According to r2SCAN meta-GGA, GdPdH₄ in No. 63 has a cell volume per atom of 9.6 Å³ per atom.